Computed values

bare W(110), diethyl sulfide adsorbed, 1.13 nm² cell
functional: optB88-vdW//r2SCAN+rVV10
remark: not checked against measurements
E_ads of the molecule (negative = bound): -2.11 eV

a-Si3N4 with 4.3 NH2/nm² and 4.3 NH/nm², MoCl5 adsorbed on a full inhibitor layer of butanoic acid (bound by nPrCOOH + NH2* → C4H7O2* + NH3; 4.3 per nm²), less one molecule per cell,, 1.16 nm² surface unit cell
functional: rev-vdW-DF2//r2SCAN+rVV10
remark: not checked against measurements; one patch of a glass that a learned potential made; the slab has a lower form
E_ads of the molecule (negative = bound): -0.84 eV

clean (100)-oriented TiN surface, tetrakis(dimethylamido)molybdenum adsorbed on a full inhibitor layer of bis(dimethylamino)dimethylsilane (bound by SiMe2(NMe2)2 → SiC4H12N* + C2H6N*; 1.1 per nm²), less one molecule per cell,, 1.78 nm² surface unit cell
functional: r2SCAN+rVV10
remark: not checked against measurements
E_ads of the molecule (negative = bound): -3.21 eV

bare Mo(110), TiCl4 adsorbed, 1.12 nm² cell
functional: optB88-vdW//r2SCAN+rVV10
remark: not checked against measurements; the adsorbed molecule has a nearly broken bond
E_ads of the molecule (negative = bound): -3.56 eV

clean Ru(0001) surface, H2O adsorbed on a full inhibitor layer of hexanethiol (bound by HexSH → C6H13S* + ½ H2; 5.7 per nm²), 1.57 nm² surface unit cell
functional: rev-vdW-DF2//r2SCAN+rVV10
remark: r2SCAN+rVV10 missed its lab check on layers' densities and losses
E_ads of the molecule (negative = bound): -0.22 eV

a-Al2O3 (7.2 OH/nm²), isopropoxodimethylaluminium adsorbed on a full inhibitor layer of acetic acid (bound by AcOH + OH* → C2H3O2* + H2O; 5.4 per nm²), less one molecule per cell,, 1.11 nm² surface unit cell
functional: r2SCAN+rVV10
remark: not checked against measurements; one patch of a glass that a learned potential made; the reference layer relaxed to a lower form; the slab has a lower form
E_ads of the molecule (negative = bound): -1.69 eV

methylated a-SiO2 representing SiOCH, with surface densities of 2.8 nm⁻² for Si-CH3 and 1.4 nm⁻² for OH, dicarbonyl(cyclopentadienyl)(ethyl)ruthenium adsorbed on a full inhibitor layer of acetic acid (bound by AcOH + OH* → C2H3O2* + H2O; 0.7 per nm²), 1.45 nm² surface unit cell
functional: ωB97M-V//r2SCAN+rVV10
remark: not checked against measurements; one patch of a glass that a learned potential made; the slab may have a lower form
E_ads of the molecule (negative = bound): -0.63 eV

clean Cu(111) surface, imidazole adsorbed, 0.88 nm² surface unit cell
functional: RPBE//r2SCAN+rVV10
remark: not checked against measurements
E_ads of the molecule (negative = bound): -0.07 eV

clean NiSi(010) (Pnma setting, b the shortest axis), HfCl4 adsorbed on a full inhibitor layer of butanethiol (bound by BuSH → C4H9S* + H*; 4.4 per nm²), less one molecule per cell,, 1.13 nm² surface unit cell
functional: r2SCAN+rVV10
remark: not checked against measurements; includes a rearrangement of the surface; the reference layer relaxed to a lower form; the slab has a lower form
E_ads of the molecule (negative = bound): -1.40 eV

a-HfO2 (6.7 OH/nm²), HfI4 adsorbed, 1.19 nm² surface unit cell
functional: rev-vdW-DF2//r2SCAN+rVV10
remark: not checked against measurements; one patch of a glass that a learned potential made
E_ads of the molecule (negative = bound): -2.40 eV

m-ZrO2(-111) hydroxylated with 4.5 bridging OH nm⁻², tetrakis(dimethylamido)zirconium adsorbed on a full inhibitor layer of bis(dimethylamino)dimethylsilane (bound by SiMe2(NMe2)2 + H* → SiC4H12N* + C2H7N; 2.3 per nm²), 1.33 nm² surface unit cell
functional: rev-vdW-DF2//r2SCAN+rVV10
remark: not checked against measurements; the reference layer relaxed to a lower form
E_ads of the molecule (negative = bound): -0.54 eV

amorphous WO3 slab with a surface OH density of 4.1 per nm², modeling the native oxide on tungsten, bis(cyclopentadienyl)ruthenium adsorbed, 1.46 nm² surface unit cell
functional: optB88-vdW//r2SCAN+rVV10
remark: not checked against measurements; one patch of a glass that a learned potential made
E_ads of the molecule (negative = bound): -1.13 eV

OH-covered Cu2O(100) (5.6 bridging OH per nm²), a model for native Cu oxide, HfCl4 adsorbed on a full inhibitor layer of butanethiol (bound by BuSH + OH* → C4H9S* + H2O; 5.6 per nm²), less one molecule per cell,, 1.43 nm² surface unit cell
functional: HSE06-D3(BJ)//r2SCAN+rVV10
remark: not checked against measurements
E_ads of the molecule (negative = bound): -0.49 eV

clean Pt(111) surface, MoCl5 adsorbed on a full inhibitor layer of trimethoxy(propyl)silane (bound by Si(nPr)(OMe)3 → SiC6H15O3* + ½ H2; 1.8 per nm²), less one molecule per cell,, 1.67 nm² surface unit cell
functional: rev-vdW-DF2//r2SCAN+rVV10
remark: not checked against measurements; its electronic state is in doubt
E_ads of the molecule (negative = bound): -3.00 eV